First-principles data

- beta-N4Si3, C–C complex (C_N–C_Si), defect charge +1, C1 point symmetry: RPBE at r²SCAN's lattice (remark: the structure may be metastable in r2SCAN) mean distance from C to 3 N neighbours (for the defect's C nearest to N, 84-site cell, one k-point) 1.523 Å, bond length r(C–C) in the defect center (84-site supercell, one k point) 1.689 Å